Computed values

Pt₂Ag₃ intermetallic, (110)-oriented film, about 9 Å thick ({210} on the underlying cubic axes)
functional: rev-vdW-DF2
calculated VBM–CBM gap: 0.00 eV